Simulation summary

At the r2SCAN level, ScIn2SiS2 (#15) (under 2 GPa) shows a longest In bond length in the first coordination shell of 3.113 Å and a ΔV/V of -3.314 %.